Calculated properties

- monoclinic Ag2 Cl8 Na1 Se1 (P2/m): r2SCAN+rVV10 formation enthalpy -0.78 eV atom⁻¹
- monoclinic Br8 In1 Na1 Sn2 (P2/m): r2SCAN+rVV10 In 5s orbital occupancy per atom 0.9, In 5s-band center vs. VBM (occupied states) -6.56 eV, In 5p orbital occupancy per atom 1.5, Sn 5s orbital occupancy per atom 1.9, Sn 5s-band center vs. VBM (occupied states) -5.10 eV, Sn 5p orbital occupancy per atom 1.4
- Sr2CuSn6 (Amm2): r2SCAN Cu 3d orbital occupancy per atom 9.7, DOS-weighted average of E − EF over occupied Cu 3d states -3.51 eV, Sn 5s orbital occupancy per atom 1.5, DOS-weighted average of E − EF over occupied Sn 5s states -7.17 eV, Sn 5p orbital occupancy per atom 2.9, DOS-weighted average of E − EF over occupied Sn 5p states -2.47 eV
- K2NiF4-type Sr2CoO4: r2SCAN+U energy width ΔE of the hyperbolic window 0.75 eV, avg. Im ε_inter for λ from 800 to 2500 nm 1.4
- tetragonal Dy1 Ge2 Ru2 (I4/mmm): r2SCAN Ge 4p orbital occupancy per atom 2.8, DOS-weighted average of E − EF over occupied Ge 4p states -3.58 eV
- orthorhombic Bi1 Fe2 La5 (Fmmm): r2SCAN shear modulus μ 19.4 GPa, Young modulus 50.0 GPa, lateral contraction ratio ν 0.29, theoretical density 6.92 g/cm3, bulk modulus 38.6 GPa, universal anisotropy index A^U 1.5
- monoclinic VO(HPO4)·2H2O (P21/c): r2SCAN+U+rVV10 elastic modulus c11 54.4 GPa, elastic modulus c12 18.6 GPa, elastic modulus c13 22.6 GPa, elastic modulus c22 96.5 GPa, elastic modulus c23 31.4 GPa, elastic modulus c33 89.2 GPa
- tetragonal Mg8 Sc1 (I4/mmm): r2SCAN product of resistivity and electron mean free path along the least favourable axis 17.1 ×10⁻¹⁶ Ω m²
- rhombohedral Cr1 Na4 S8 Y3 (R-3m): r2SCAN formation enthalpy -1.88 eV atom⁻¹
- rhombohedral Al1 Cr8 Ti3 (R3m): r2SCAN imaginary part of the interband dielectric function at 3 eV 20, imaginary part of the interband dielectric function at 5 eV 11
- Rb3InI4 (Cmmm): r2SCAN+rVV10 convex hull distance ΔE_hull 24 meV atom⁻¹, cohesive energy per atom 2.76 eV atom⁻¹, theoretical density 3.90 g/cm3, ΔEf with SOC -1.374 eV atom⁻¹
- tetragonal ordered Ca4As0.5P2.5 (I-4): r2SCAN avg. Bader vol. (Ca) 14.2 Å³, avg. Bader vol. (As) 38.3 Å³, avg. Bader vol. (P) 36.6 Å³
- CrNi (P4/mmm): r2SCAN avg. Bader vol. (Cr) 10.6 Å³, avg. Bader vol. (Ni) 12.7 Å³
- monoclinic B1 Cl1 Cr1 F4 (C2/m): r2SCAN+U+rVV10 average electron effective mass 20.00 m0
- tetragonal Ge1 Mg1 Rh1 (P4/nmm): r2SCAN product of resistivity and electron mean free path along the least favourable axis 14.2 ×10⁻¹⁶ Ω m²
- cubic Co6 Sc12 Te1 (Im-3): r2SCAN slope of ln(magnetic moment) vs. ln(volume) 4.33, bulk modulus 77.7 GPa